First-principles data

compound & symmetry & case & functional & result & experimental value \\
\hline
SnO & - & sheet, -2% biaxial strain in its plane & GGA-PBEsol & lowest optical phonon at the zone centre (negative if imaginary) 110.4 cm⁻¹ & - \\
α-gallium trifluoride & - & - & GGA-PBE & lowest optical phonon at the zone centre (negative if imaginary) 115.2 cm⁻¹; mean electronic relative permittivity 2.326; long-wavelength refractive index (mean over directions) 1.525; birefringence (extraordinary less ordinary index) 0.009 & refractive index 1.457 (at 589 nm, only one index listed) \\
SbBP₂ & #156 & - & r²SCAN & lowest optical phonon at the zone centre (negative if imaginary) 77.34 cm⁻¹ & - \\
ThAu₂Al₂ & #129 & -1.5% biaxial strain in the (110) plane & PET-OMat-S (machine-learned potential) & lowest optical phonon at the zone centre (negative if imaginary) 49.60 cm⁻¹ & - \\
MnVSi₂ & #4 & - & MACE-MPA-0 (machine-learned potential) & lowest optical phonon at the zone centre (negative if imaginary) 132.6 cm⁻¹ & - \\
Sr2SiCO6 & R32 & +3% biaxial strain in the (0001) plane, other dimensions held & PET-OMat-S (machine-learned potential) & lowest optical phonon at the zone centre (negative if imaginary) 99.46 cm⁻¹ & - \\
kalsilite (KAlSiO₄) & #173 & -1% biaxial strain in the (0001) plane & GGA-PBEsol & lowest optical phonon at the zone centre (negative if imaginary) 55.27 cm⁻¹; mean electronic relative permittivity 2.494; long-wavelength refractive index (mean over directions) 1.579; birefringence (extraordinary less ordinary index) -0.001 & unstrained KAlSiO4 (kalsilite, P63): refractive index 1.542 (at 589 nm), size of the birefringence 0.005 (at 589 nm) \\
PdNiGe₂ & #11 & - & PET-OMat-S (machine-learned potential) & lowest optical phonon at the zone centre (negative if imaginary) 86.13 cm⁻¹ & - \\
MoTe2 & Pnnm & - & GGA-PBEsol & lowest optical phonon at the zone centre (negative if imaginary) 98.73 cm⁻¹ & - \\
BeCd2HgSe4 & Pmm2 & - & GGA-PBEsol & lowest optical phonon at the zone centre (negative if imaginary) 25.64 cm⁻¹ & - \\
PbSiAs₂ & #160 & -1.5% biaxial strain in the (0001) plane & MACE-MPA-0+D3(BJ) (machine-learned potential) & lowest optical phonon at the zone centre (negative if imaginary) -30.33 cm⁻¹ & - \\
MoSi2-type Au₂Al & - & at 4 GPa & EAM (force field) & lowest optical phonon at the zone centre (negative if imaginary) 100.8 cm⁻¹ & - \\
Ba₂SnTiO₆ & #225 & -2% biaxial strain in the (001) plane & PET-OMat-S+D3(BJ) (machine-learned potential) & lowest optical phonon at the zone centre (negative if imaginary) 108.3 cm⁻¹ & - \\
PtSe₂ (platinum diselenide) & - & two-dimensional structure, +0.5% uniaxial strain in its plane, at right angles to a shortest lattice vector & GFN1-xTB (tight binding) & lowest optical phonon at the zone centre (negative if imaginary) 145.2 cm⁻¹ & - \\
PbSnC₂ & #156 & - & r²SCAN & lowest optical phonon at the zone centre (negative if imaginary) 54.34 cm⁻¹ & - \\
In₂GaAsSb₂ & #156 & at 1.5 GPa & DFT-LDA & lowest optical phonon at the zone centre (negative if imaginary) 31.87 cm⁻¹ & - \\